Calculations on the Y-Ti-Bi compound Y6TiBi2 in P-62m, No. 189 with r²SCAN+rVV10 yield a plasma frequency of 1.53 eV, a root mean square (RMS) electron velocity on the Fermi surface of 1.86 ×10⁵ m/s, a product of electrical resistivity ρ and carrier mean free path λ of 42.1 ×10⁻¹⁶ Ω m², an ωp,min of 1.21 eV, a max. plasma freq. of 2.02 eV and a ρλ product along the best axis of 24.9 ×10⁻¹⁶ Ω m².

Calculations on the V-Ru-Ir compound V2RuIr in Amm2, No. 38 with r²SCAN yield a plasma frequency of 2.91 eV, a root mean square (RMS) electron velocity on the Fermi surface of 2.79 ×10⁵ m/s, a product of electrical resistivity ρ and carrier mean free path λ of 17.5 ×10⁻¹⁶ Ω m², an ωp,min of 2.40 eV, a max. plasma freq. of 3.39 eV and a ρλ product along the best axis of 13.9 ×10⁻¹⁶ Ω m².

With r²SCAN, we obtain for the Sc-Ti-Cu compound Sc3TiCu4 in P4/mmm, No. 123 a plasma frequency of 3.99 eV, a root mean square (RMS) electron velocity on the Fermi surface of 4.11 ×10⁵ m/s, a product of electrical resistivity ρ and carrier mean free path λ of 13.6 ×10⁻¹⁶ Ω m², an ωp,min of 2.17 eV, a max. plasma freq. of 4.64 eV and a ρλ product along the best axis of 10.3 ×10⁻¹⁶ Ω m².

Calculations on the Y-Pt-Zn compound Y2Pt2Zn15 in R-3m, No. 166 with r²SCAN yield a plasma frequency of 4.22 eV, a root mean square (RMS) electron velocity on the Fermi surface of 5.53 ×10⁵ m/s, a product of electrical resistivity ρ and carrier mean free path λ of 16.4 ×10⁻¹⁶ Ω m², an ωp,min of 3.87 eV, a max. plasma freq. of 4.85 eV and a ρλ product along the best axis of 12.8 ×10⁻¹⁶ Ω m².

With r²SCAN, we obtain for Ce2NiN2 (cerium nickel nitride) in I4/mmm, No. 139 a plasma frequency of 1.97 eV, a root mean square (RMS) electron velocity on the Fermi surface of 1.79 ×10⁵ m/s, a product of electrical resistivity ρ and carrier mean free path λ of 33.5 ×10⁻¹⁶ Ω m², an ωp,min of 1.14 eV, a max. plasma freq. of 2.28 eV and a ρλ product along the best axis of 28.6 ×10⁻¹⁶ Ω m².

With r²SCAN, we obtain for the Sr-Ni-Cu-Sn compound Sr2NiCu3Sn4 in P-4m2, No. 115 a plasma frequency of 4.91 eV, a root mean square (RMS) electron velocity on the Fermi surface of 6.84 ×10⁵ m/s, a product of electrical resistivity ρ and carrier mean free path λ of 14.7 ×10⁻¹⁶ Ω m², an ωp,min of 2.79 eV, a max. plasma freq. of 5.67 eV and a ρλ product along the best axis of 11.2 ×10⁻¹⁶ Ω m².

Calculations on Sc4Ge2C in I4/mmm, No. 139 with r²SCAN yield a plasma frequency of 1.29 eV, a root mean square (RMS) electron velocity on the Fermi surface of 3.87 ×10⁵ m/s, a product of electrical resistivity ρ and carrier mean free path λ of 126 ×10⁻¹⁶ Ω m², an ωp,min of 1.18 eV, a max. plasma freq. of 1.47 eV and a ρλ product along the best axis of 110 ×10⁻¹⁶ Ω m².

With r²SCAN, we obtain for the Nb-Cr-Ru compound Nb3CrRu2 in Cmmm, No. 65 a plasma frequency of 3.81 eV, a root mean square (RMS) electron velocity on the Fermi surface of 4.31 ×10⁵ m/s, a product of electrical resistivity ρ and carrier mean free path λ of 15.8 ×10⁻¹⁶ Ω m², an ωp,min of 3.60 eV, a max. plasma freq. of 4.05 eV and a ρλ product along the best axis of 13.7 ×10⁻¹⁶ Ω m².

With r²SCAN, we obtain for the Sc-Ir-Cu-Al compound Sc4IrCu2Al in R-3m, No. 166 a plasma frequency of 3.54 eV, a root mean square (RMS) electron velocity on the Fermi surface of 3.89 ×10⁵ m/s, a product of electrical resistivity ρ and carrier mean free path λ of 16.1 ×10⁻¹⁶ Ω m², an ωp,min of 3.04 eV, a max. plasma freq. of 3.76 eV and a ρλ product along the best axis of 14.4 ×10⁻¹⁶ Ω m².

With r²SCAN, we obtain for the Pd-Pt-Sn compound Pd6Pt2Sn in C2/m, No. 12 a plasma frequency of 4.79 eV, a root mean square (RMS) electron velocity on the Fermi surface of 3.68 ×10⁵ m/s, a product of electrical resistivity ρ and carrier mean free path λ of 9.41 ×10⁻¹⁶ Ω m², an ωp,min of 4.13 eV, a max. plasma freq. of 5.31 eV and a ρλ product along the best axis of 8.24 ×10⁻¹⁶ Ω m².

Calculations on Ni2FeSi (nickel iron silicide) in P4/mmm, No. 123 with r²SCAN yield a plasma frequency of 1.67 eV, a root mean square (RMS) electron velocity on the Fermi surface of 1.83 ×10⁵ m/s, a product of electrical resistivity ρ and carrier mean free path λ of 36.1 ×10⁻¹⁶ Ω m², an ωp,min of 1.30 eV, a max. plasma freq. of 1.83 eV and a ρλ product along the best axis of 31.7 ×10⁻¹⁶ Ω m².

Calculations on AgPt2F11 (silver platinum fluoride) in I4/mcm, No. 140 with r²SCAN yield a plasma frequency of 0.43 eV, a root mean square (RMS) electron velocity on the Fermi surface of 0.44 ×10⁵ m/s, a product of electrical resistivity ρ and carrier mean free path λ of 126 ×10⁻¹⁶ Ω m², an ωp,min of 0.40 eV, a max. plasma freq. of 0.49 eV and a ρλ product along the best axis of 105 ×10⁻¹⁶ Ω m².